Computed values

hybrid DFT (HSE06) predicts that a W interstitial in zincblende Ge$_{0.5}$Si$_{0.5}$ in F$\bar{4}$3m (ordered approximant, zero net defect charge) (remark: from a small supercell, whose images affect the defect strongly) has a W-Si bond length (4 nearest Si atoms) of 2.45 Å, a force constant k of the W–Si stretch (4 nearest Si atoms) of 6.1 eV/Å², a W-Ge bond length (6 nearest Ge atoms) of 2.82 Å and a force constant k of the W–Ge stretch (6 nearest Ge atoms) of 3.2 eV/Å². DFT-PBEsol gives interstitial W in diamond cubic Si in Fd-3m (neutral) (remark: from a small supercell, whose images affect the defect strongly) a W-Si bond length (4 nearest Si atoms) of 2.45 Å, a force constant k of the W–Si stretch (4 nearest Si atoms) of 6.7 eV/Å², a 5th to 10th shortest W–Si interatomic distance of 2.73 Å and a W–Si stretching force constant for the 5th to 10th nearest Si atoms of 2.8 eV/Å².